Computed values

Calculations on a La2ScTiO6(010) slab (#14) (8.5 Å thick) with HSEsol yield a maximum site-projected spin moment of 0.710 Bohr magnetons.
With DFT-PBEsol, we obtain for a neutral O interstitial in K2CdN12 (C2/m) (45-atom cell) (remark: doubtful) a maximum site-projected spin moment of 0.582 Bohr magnetons.
With BEEF-vdW, we obtain for a (10-10)-oriented film of Fe6Co5Ni (approximately 10 Å thick, {211} in cubic notation, with ruthenium replacing the outermost iron) a maximum site-projected spin moment of 2.793 Bohr magnetons.
Calculations on a substitutional Ge impurity at the N site in MgCN2 (#166) (site fraction 1/32) with DFT-r2SCAN (remark: doubtful) yield a maximum site-projected spin moment of 0.093 Bohr magnetons.
Calculations on a sheet of CrSeBr with DFT-r2SCAN yield a maximum site-projected spin moment of 3.039 Bohr magnetons.
Calculations on a MnHfF6(10-10) slab (#148) (8.3 Å thick) with PBEsol+U yield a maximum site-projected spin moment of 4.721 Bohr magnetons.
Calculations on UNCl (#129) with OFR2 yield a maximum site-projected spin moment of 1.947 Bohr magnetons.
With vdW-DF-cx, we obtain for a LaMnSbO6(11-20) slab (#149) (10.2 Å thick) a maximum site-projected spin moment of 2.590 Bohr magnetons.
With DFT-HSE06, we obtain for a EuAgSeF(100) slab (#129) (10.2 Å thick) a maximum site-projected spin moment of 6.861 Bohr magnetons.
With DFT-r2SCAN, we obtain for a neutral vacant Ba site in Ba2YbTaO6 (#139) (supercell of 30 atoms) (remark: doubtful) a maximum site-projected spin moment of 1.043 Bohr magnetons.
With DFT-PBEsol, we obtain for K5CoPoO2 (P4/mmm) a maximum site-projected spin moment of 1.640 Bohr magnetons.
With DFT-PBEsol, we obtain for a CuNb2O6(100) slab (#2) (7.3 Å thick) (remark: not the ground state) a maximum site-projected spin moment of 0.591 Bohr magnetons.